Crystal & Space group & Case & Theory & Remark & Result \\
\hline
CuAu$_{2}$In & P4/mmm & - & vdW-DF-C09 & without LO-TO splitting & highest-frequency Γ mode without LO–TO splitting 178 cm^-1 \\
HfNbMoN$_{3}$ & P312 & - & PBEsol & - & average volume per atom 11 Å³/atom \\
Ca$_{2}$MgPd$_{2}$ & Immm & - & PBEsol & - & average volume per atom 22 Å³/atom \\
Ta$_{6}$VCr$_{2}$Co$_{3}$ & Immm & - & r2SCAN+rVV10 & doubtful & average volume per atom 14 Å³/atom \\
L11 CuNi & - & - & r2SCAN+rVV10 & doubtful & magnetic moment per atom 0.1 μ_B/atom \\
InAl3As2Sb2 & R3m & - & LDA & - & average volume per atom 27 Å³/atom \\
CaRhN & P4$_{2}$/mmc & - & PET-OMAD-S (machine-learned potential) & - & K$_{0}$ 99 GPa \\
CaSnTe$_{2}$ & R$\bar{3}$m & lattice parameters set to SrSnTe$_{2}$ values & r2SCAN & - & mean nearest-neighbour distance 3.286 Å; average Ca-site bond length (6 nearest neighbors) 3.284 Å \\
TaNbSe & P4/nmm & - & HSE06+D3(BJ) & - & average volume per atom 17 Å³/atom \\
ordered Ga$_{0.5}$In$_{0.5}$F$_{2}$ & C2/c & - & HSE06 & without LO-TO splitting & highest-frequency Γ mode without LO–TO splitting 597 cm^-1 \\
InGa$_{5}$N$_{6}$ & P31m & - & HSE06 & - & computed bandgap 2.6 eV \\
SrMg$_{2}$AsBi & P3m1 & lattice parameters set to CaMg$_{2}$AsBi values & PBEsol & doubtful & mean electronic dielectric constant ε$_{∞}$ 11.09; zero-frequency electronic refractive index (directional average) 3.330 \\